Computed values

crystal	symmetry	case	functional	remark	electron affinity [eV]	lab value
hafnium zirconate (HfZrO4)	-	(001)-oriented film, thickness ≈ 8 Å, indexed as {101} in the underlying tetragonal cell	HSE06@PBE	-	2.41	-
SnGe2C3	Imm2	(010) surface, 15.0 Å film, hydrogen-capped	DFT-PBE	-	2.64	-
orthorhombic LiBC5 (010)	Amm2	7.6 Å thick film	RPBE	-	4.52	-
tetragonal lanthanum orthovanadate (110)	-	10.5 Å thick film	DFT-HSE06	-	3.81	-
cubic rubidium tetrahydroborate (001)	F-43m	7.0 Å thick film	PBE+D3	-	0.99	-
orthorhombic In5NP3As (010)	Imm2	6.1 Å thick film	DFT-r2SCAN	-	4.66	-
ZrHf2S3Se3	-	2D slab	DFT-PBEsol	-	5.14	-
Mg2ZnO3	Immm	(001) surface, 13.6 Å film	DFT-PBE	-	2.94	-
lanthanum yttriate (LaYO3)	-	(010)-oriented film, about 8 Å thick, orientation given in the ordered crystal's axes, with scandium in place of the outermost lanthanum	DFT-PBEsol	-	2.06	-
rhombohedral AsSbSe2Te	R3m	2D slab, 2-layer-thick film	PBE+D3(BJ)	doubtful	4.79	-
wurtzite magnesia (10-10)	-	11.4 Å thick film	PBEsol+D3(BJ)	-	2.72	MgO (Fm-3m): electron affinity 0.85 eV
hexagonal Zn2SSe (10-10)	P6_3mc	10.3 Å thick film	DFT-r2SCAN	-	4.01	-
trigonal Al2InBP4 (11-20)	P3m1	3.8 Å thick film	DFT (LDA)	-	4.08	-
monoclinic MoWSe3Te	P2/m	2D slab, 2-layer-thick film	DFT-PBE	-	4.04	-
rhombohedral Al4P3As (11-20)	R3m	9.8 Å thick film	DFT-r2SCAN	-	4.66	-
Ti2Cl3Br3	-	sheet	r2SCAN+rVV10	doubtful	5.16	-